compound	symmetry	system	functional	computed Eg^dir [eV]
H2TeNF5	P21	-	rev-vdW-DF2	2.529
SnPb2Mg2Se5	I4/mmm	at 4 GPa	r2SCAN	0.229